DFT-PBE run on CaN2 (I4/mmm), Ta substituting for Ca, 1 in 8 finished: density of states within about 0.4 eV of the Fermi level = 0.444 states/eV per atom
PET-OMat-S (machine-learned potential) run on L10 NiPd (P4/mmm), (110) surface, 5.8 Å film finished: surface energy = 1.78 J/m²
DFT-PBEsol run on ScVNO (R3m), (11-20) surface, 9.0 Å film (remark: doubtful) finished: mean distance to the nearest neighbour = 1.996 Å, distance between the film's outermost nuclei = 7.608 Å, shortest distance between two atoms = 1.905 Å
DFT-PBEsol run on In₃AlO₆ (#146) finished: volume = 11.6 Å³ per atom
PET-MAD-S 1.6 (machine-learned potential) run on InGaS2 (R3m), sheet, 1 layer (remark: doubtful: it includes the strain energy of another functional's geometry) finished: formation energy = -0.71 eV per atom
DFT (r2SCAN) run on Sc₂CS (#156), (112̄0) slab, 5.7 Å slab finished: ionization energy = 3.57 eV
HSE06+D3(BJ) run on Mg₄Se₃Te (#8), (010) slab, 10.8 Å slab finished: calculated smallest direct gap = 3.494 eV
DFT (LDA) run on InS (#194), nanosheet, 1-layer-thick film finished: electron affinity = 4.72 eV